DFT results

ωB97X-D3(BJ) predicts that the gas-phase abstraction Ir(MeCp)(chd) + F → Ir(cyclo[CH2CHCHCHCHCH])(MeCp) + HF (chd: 1,3-cyclohexadiene) has a molar reaction entropy ΔrS at T = 298 K and p = 1 bar of 24.5 J/(mol K) and a ZPE correction to ΔH_rxn of -13.7 kJ mol⁻¹.
PBEsol on HSE06 geometries gives Sc on Si's site in β-Si3N4 (space group P63/m) (charge 0, spin 1/2, about Cs symmetry, nucleus: Si with 4 N at 1.73 to 1.75 Å, 3.33 Å from the atom with the most spin, mean of 4 alike) (remark: the isotropic part lacks core polarization) a ²⁹Si Fermi contact term of 4.22 MHz and a b(²⁹Si) (A∥ = a + 2b) of -0.34 MHz.
r2SCAN+rVV10 gives a bilayer of WSiGeN4 (N-Ge-N-W-N-Si-N from the bottom) on WSi2N4 in AbBcBbA BaAcAaB stacking (sites lettered from the bottom, anions in capitals, strained to a common lattice) (remark: not checked against measurements) a valence band maximum at the Γ point with respect to the top-surface vacuum level of -4.506 eV, a layer-projected weight of the valence band maximum (VBM) on layer 1 from the bottom of 98 %, a layer-projected weight of the valence band maximum (VBM) on layer 2 from the bottom of 2 %, a CBM energy at the K point referenced to the top-surface vacuum level of -3.102 eV, a contribution of layer 1 from the bottom to the conduction band minimum of 0.00 % and a contribution of layer 2 from the bottom to the conduction band minimum of 100 %.
r2SCAN+rVV10 gives the (010) surface of brookite (Pbca) TiO2 (long axis a, with water at a chemical potential of -1.0 eV from a free molecule's energy at 0 K, lowest termination found) (remark: not checked against measurements) a Γ_H2O of 4.3 H2O per nm².
DD-r2SCAN gives nitrogen at the oxygen position paired with hydrogen in an interstitial position in indium gallium zinc oxide (space group P2/m) (with its cations ordered, on the O site with 2 Ga + 2 Zn neighbours at a mean 2.03 Å, net spin 1 μB at charge +1 and 0 μB at charge 0, in a metastable form at charge +1) (remark: one charge is never the lowest (negative U); the pair isn't bound at some charges; the carrier changes its orbital on the way; from an extrapolated curve; such barriers missed their lab check, and real ones can be far lower) a classical hole capture barrier at charge 0 from the configuration coordinate diagram of 0.01 eV.
r2SCAN+rVV10//rev-vdW-DF2 predicts that the surface reaction AlCl3I* → AlCl2I* + Cl* over θ-CuAl2(101) (Al/Cu termination) (remark: this method puts whole depositions too far uphill) has a reaction energy relative to isolated adsorbed species, without coadsorbate interactions of -0.74 eV.
ωB97M-V//ωB97X-D3(BJ) predicts that an intermediate of the gas-phase reaction Ru(C2H5)Cp(CO)2 + Si(NH2)(OSiH3)3 → Ru(NHSi(OSiH3)3)Cp(CO)2 + C2H6 (singlet, in which the incoming O or N is bound to a CO's carbon; second reactant: a molecular model of an amino group on oxide; surface modeled: silicon oxynitride) (remark: not checked against measurements) has a ΔH(298 K) relative to separated reactants of 35.8 kJ mol⁻¹.
r2SCAN predicts that an O atom (of a hydroxyl; neighbours Zn at 1.98 Å (which has 4 O), Zn at 2.15 Å (4 O), In at 2.16 Å (5 O); H at 0.979 Å; 0.98 Å from the defect) at interstitial H (charge -1; as a hydroxyl; nearest metals Zn at 2.3 Å, Zn at 2.4 Å, Zn at 2.5 Å, In at 2.9 Å and Zn at 2.9 Å) in amorphous oxide with a metal composition of In:Ga:Zn = 5:1:6 (remark: not checked against measurements; a learned potential made the glass; it may ionize in a larger cell; metals trap two of the electrons, and in HSE06 such forms are almost never as stable as charge +1; includes a lasting rearrangement of the glass; without the cell's charged background, about 0.2 eV higher per unit of positive charge; with the core hole its sign may differ) has an O 1s BE shift (initial state only) vs. mean O BE of the defect-free film of 0.51 eV and an O 1s binding energy shift in the initial-state approximation, relative to the same atom without the defect of 0.24 eV.
r2SCAN+rVV10 gives GaN(0001), with three F for every four top Ga atoms, after replacing 1.0 N per nm² by 3 F each (1.05 nm² cell) (remark: a rebuilt layer, which a real surface needn't reach; the polar slab has an unscreened field) an avg. Bader partial charge, added F on 2 Ga of -0.76 e and a d(F-Ga), mean for added F bonded to 2 Ga of 2.028 Å.
r2SCAN+rVV10 predicts that 1L-In2S3 (α-In2Se3 type) (lowest form kept from a search in a 2×1 cell, on the polar form's lattice, space group P1) (remark: not checked against measurements; only roughly relaxed, and may have returned to the polar or another known form) has a total energy referenced to the polar state of -32.00 meV per 5-atom cell, an absolute potential difference between the vacua on its two sides of 0.08 V and a thickness between the outermost atomic planes of 6.01 Å.
rev-vdW-DF2 + harmonic transition-state theory predicts that outward N diffusion at RuAl(110) (Al/Ru termination) (1.3 N atoms/nm², from its most stable site up to 2.15 Å deep to that on the surface) (remark: not checked against measurements) has a rate constant at 200 °C expressed as log₁₀(k/s⁻¹) of 10.1, a rate constant at 300 °C expressed as log₁₀(k/s⁻¹) of 10.6 and a rate constant at 400 °C expressed as log₁₀(k/s⁻¹) of 11.0.
LAK on r2SCAN geometries gives a Ga atom (bonded to 4 O; 3.60 Å from the defect) at an O vacancy (charge 0; the missing O was bonded to 1 Ga and 3 Zn; nearest metals Zn at 1.7 Å, Zn at 1.7 Å, Zn at 1.9 Å, Ga at 2.1 Å and Ga at 3.3 Å) in amorphous oxide with a metal composition of In:Ga:Zn = 1:3:6 (remark: such values missed their lab check; a learned potential made the glass) a quadrupole interaction constant C_Q of the ⁷¹Ga nucleus of 9.3 MHz.
PBEsol predicts that the band of the Si-O stretch of OH bonded to Si (mixed with the bend of OH bonded to Si; motion of the slab's own bonds; the lower in wavenumber of 2 such; 2 modes per cell) at the reacting site before the step O-SiMe3* + SiH2Cl2 → O-SiH2Cl* + SiMe3Cl (earlier: SiMe3(NMe2) binds at O-H and loses NMe2 as HNMe2) on OH-terminated α-cristobalite SiO2(101) with 4.9 single Si-OH groups per nm² (1.6 nm² cell) (remark: not checked against measurements) has an infrared intensity per cell for polarization perpendicular to the surface of 160 km/mol.
r2SCAN gives a Ga atom (neighbours O at 1.83, 1.84, 1.87 and 1.92 Å; nearest metal In at 3.09 Å; 3.19 Å from the defect) at an O vacancy (charge +2; the missing O was bonded to 1 In, 2 Ga and 1 Zn; nearest metals In at 2.2 Å, Ga at 2.3 Å, Ga at 2.3 Å, Zn at 2.4 Å and Ga at 3.2 Å) in amorphous oxide with a metal composition of In:Ga:Zn = 1:2:1 (remark: not checked against measurements; a learned potential made the glass; includes a lasting rearrangement of the glass; without the cell's charged background, about 0.2 eV higher per unit of positive charge; with the core hole its sign may differ) a Ga 1s BE shift (initial state only) vs. mean Ga BE of the defect-free film of 0.63 eV and a Ga 1s binding energy shift in the initial-state approximation, relative to the same atom without the defect of 0.47 eV.
PW6B95-D3(BJ)//ωB97X-D3(BJ) gives the reaction of ReCl5 with SiHCl3 to form Re(SiCl3)Cl4 and HCl in the gas phase (remark: not checked against measurements; strong spin-orbit coupling is left out) an enthalpy of activation at 298 K (triplet pathway, from separated reactants) of 114.3 kJ mol⁻¹.
rev-vdW-DF2 predicts that the reaction Zn(C2H5)2(g) + 1/2 [RhCl(CO)2]2(g) → Rh(s) + Zn(C2H5)Cl(g) + 1/2 C2H4(g) + 1/2 C2H6(g) + 2 CO(g) (remark: this method missed its lab check, putting depositions too far uphill) has an electronic contribution to the reaction energy of 0.71 eV.